| crystal | system | theory | remark | core-level Bi 4f7/2 binding-energy shift (relative to Bi bonded to 3 C in gaseous BiMe3) [eV] | initial-state part of the Bi 4f7/2 shift (relative to Bi bonded to 3 C in gaseous BiMe3) [eV] | final-state (screening) part of the Bi 4f7/2 shift (relative to Bi bonded to 3 C in gaseous BiMe3) [eV] |
|---|---|---|---|---|---|---|
| gaseous tris(tert-butoxo)bismuth (Bi(OtBu)3) | Bi atom (bonded to 3 O), isolated molecule | r2SCAN ΔSCF on r2SCAN+rVV10 geometries | its lab check passed, but lacked some of these elements | 1.17 | 1.26 | -0.09 |